tricalcium tungstate (P21/c) was studied in DD-r²SCANH with spin-orbit coupling, where its bandgap difference (lowest direct − fundamental, DD-r2SCANH) equals 0.17 eV.
CsGeF3 (R3m) was studied in DD-r²SCANH with spin-orbit coupling, where its bandgap difference (lowest direct − fundamental, DD-r2SCANH) equals 0.00 eV.
Within DD-r²SCANH with spin-orbit coupling, BaTaNbO6 (Pc) is found to have a bandgap difference (lowest direct − fundamental, DD-r2SCANH) of 0.57 eV.
Within DD-r²SCANH, monoclinic nickel diphosphide (C2/c) is found to have a bandgap difference (lowest direct − fundamental, DD-r2SCANH) of 0.05 eV.
Within DD-r²SCANH with spin-orbit coupling, K2NbO3Cl (Aem2) is found to have a bandgap difference (lowest direct − fundamental, DD-r2SCANH) of 0.47 eV.
beta-Zr2N2S was studied in DD-r²SCANH with spin-orbit coupling, where its bandgap difference (lowest direct − fundamental, DD-r2SCANH) equals 1.16 eV.
Within DD-r²SCANH with spin-orbit coupling, Li2CdTiO4 (I-42m) is found to have a bandgap difference (lowest direct − fundamental, DD-r2SCANH) of 0.82 eV.
Within DD-r²SCANH with spin-orbit coupling, LiLuMgN2 (P3m1) is found to have a bandgap difference (lowest direct − fundamental, DD-r2SCANH) of 0.65 eV.
AgCuHgI2Br2 (C2) was studied in DD-r²SCANH with spin-orbit coupling, where its bandgap difference (lowest direct − fundamental, DD-r2SCANH) equals 0.00 eV.
lithium borocarbide (P63/mmc) was studied in DD-r²SCANH, where its bandgap difference (lowest direct − fundamental, DD-r2SCANH) equals 0.34 eV.
La2TeF4 (R-3m) was studied in DD-r²SCANH with spin-orbit coupling, where its bandgap difference (lowest direct − fundamental, DD-r2SCANH) equals 0.00 eV.
Within DD-r²SCANH with spin-orbit coupling, BaZn2O3 (Cmc21) is found to have a bandgap difference (lowest direct − fundamental, DD-r2SCANH) of 0.00 eV.